Simulation summary

r2SCAN+rVV10 gives one In atom on free-standing monolayer 1H-MoSe2 with two neighbouring empty Se columns (where it lands) a Bader charge of In of 0.59 e, a Hirshfeld moment of In of 0.00 μB, a net spin moment of 1 μB, a shortest In-Se distance of 2.97 Å and a shortest In-Mo distance of 3.33 Å.

r2SCAN meta-GGA predicts that Ir on In's site in bixbyite In2O3 in Ia-3 (charge 0, on the In site with 6 O at 2.18 Å, atom: In with 6 O at 2.14 to 2.22 Å, 3.3 Å from the defect) has a Bader charge of In (ground state) of 1.91 e and a change in the Bader charge of In (from the perfect crystal) of -0.02 e.

r2SCAN meta-GGA gives a Sn atom occupying an In lattice site (SnIn) in CuAu-I ordered In₀.₅Ga₀.₅As (In and Ga in alternate (001) planes (the real alloy is mostly random), charge +1, atom: In with 4 As at 2.62 to 2.65 Å, 4.2 Å from the defect) a Bader charge of In (ground state) of 0.71 e and a change in the Bader charge of In (from the perfect crystal) of 0.00 e.

r2SCAN+rVV10 predicts that one In atom on free-standing monolayer 1T-HfSe2 with one Se vacancy in the upper face (where it lands from below) has a Bader charge of In of 0.68 e, a Hirshfeld moment of In of 0.00 μB, a net spin moment of 1 μB and a shortest In-Se distance of 2.97 Å.

r2SCAN on r2SCAN+rVV10 geometries predicts that a surface In atom (bonded to 3 P, and to F of the adsorbate; 0.3 Å below the adsorbate-free surface's top heavy atom) beside reacted F2 (split into F (on P) and F (on In)) on bare InP (110) substrate (surface coverage 0.68 nm⁻²) (remark: other products may be lower) has a Bader charge of In (ground state) of 1.20 e and a Bader charge of In (with the core hole, counting its charge) of 1.41 e.

r2SCAN meta-GGA predicts that indium on a zinc site at a coherent twin boundary (CTB) on (111) in zinc selenide in F4̄3m (rotation twin, q = +1) has a Bader charge of In (on the site nearest the fault plane) of 1.16 e, a distance from In to its nearest atom (on the site nearest the fault plane) of 2.591 Å, a Bader charge of In (far from the fault) of 1.16 e and a distance from In to its nearest atom (far from the fault) of 2.589 Å.

r2SCAN meta-GGA gives the In-H pair (In_Hf–Hᵢ) in m-hafnium oxide (charge 0, atom: In with 7 O at 2.09 to 2.38 Å, part of the defect) a Bader charge of In (ground state) of 2.01 e.

r2SCAN (VASP) predicts that In substituting for Si at an intrinsic stacking fault (ISF) on (111) in silicon in Fd3̄m (defect charge of -1) has a Bader charge of In (on the site nearest the fault plane) of 0.2 e, a shortest In-Si distance (on the site nearest the fault plane) of 2.524 Å, a displacement of In off its site (on the site nearest the fault plane) of 0.02 Å, a Bader charge of In (far from the fault) of 0.2 e, a shortest In-Si distance (far from the fault) of 2.511 Å and a displacement of In off its site (far from the fault) of 0.00 Å.

r2SCAN meta-GGA gives In interstitial in a-SiO₂ (charge state +3, averaged over the lowest-energy site in each cell) (remark: a learned potential made the glass) a Bader charge of In of 2.04 e and a net spin moment of 0 μB.

r2SCAN meta-GGA gives the In-H pair (In_Sn–Hᵢ) in cassiterite (tin dioxide) (charge 0, atom: In with 6 O at 2.09 to 2.29 Å, part of the defect) a Bader charge of In (ground state) of 2.00 e.

r2SCAN+rVV10 predicts that one In atom on unsupported 1H-MoS₂ monolayer with three S columns removed around a single ring (relaxed adsorption geometry) has a Bader charge of In of 0.38 e, a Hirshfeld moment of In of 0.02 μB, a net spin moment of 1 μB and a shortest In-Mo distance of 3.15 Å.

r2SCAN+rVV10 predicts that lone indium adatom on suspended monolayer 1H-WSe₂ with a tungsten monovacancy (initial adsorption site, atom arriving from below) has a Bader charge of In of 0.63 e, a Hirshfeld moment of In of 0.01 μB, a net spin moment of 1 μB and a shortest In-Se distance of 2.86 Å.

r2SCAN meta-GGA predicts that In substituting for Ga at an intrinsic stacking fault (ISF) on (111) in gallium antimonide in F4̄3m (defect charge of 0) has a Bader charge of In (on the site nearest the fault plane) of 0.50 e, a distance from In to its nearest atom (on the site nearest the fault plane) of 2.794 Å, a Bader charge of In (far from the fault) of 0.50 e, a distance from In to its nearest atom (far from the fault) of 2.788 Å and a relaxation volume (far from the fault) of 12.0 Å³.

r2SCAN (VASP) predicts that In_Si at a single Shockley stacking fault (1SSF) of type (3,1) on (0001) in silicon carbide in P6₃mc (polytype 4H, Zhdanov numbers along the outward normal of the Si face, net charge -1) has a Bader charge of In (on the site nearest the fault plane) of 1.2 e, a shortest In-C distance (on the site nearest the fault plane) of 2.119 Å, a displacement of In off its site (on the site nearest the fault plane) of 0.01 Å, a Bader charge of In (far from the fault) of 1.2 e, a shortest In-C distance (far from the fault) of 2.121 Å and a displacement of In off its site (far from the fault) of 0.01 Å.

r2SCAN meta-GGA gives In interstitial in a-Al₃O₃N (q = +1 e, averaged over the simulation cells) (remark: a learned potential made the glass) a Bader charge of In (at the start of migration) of 0.74 e, a net spin moment (at the start of migration) of 0 μB, a distance from In to its nearest atom (at the start of migration) of 2.26 Å and a strain energy of the glass (at the start of migration) of 2.27 eV.

r2SCAN+rVV10 gives single In atom on defective monolayer h-BN (free-standing, 4-atom vacancy: one B and its three first neighbours) (relaxed adsorption geometry) a Bader charge of In of 0.45 e, a Hirshfeld moment of In of 0.26 μB, a net spin moment of 1 μB, a shortest In-B distance of 2.73 Å and a shortest In-N distance of 2.83 Å.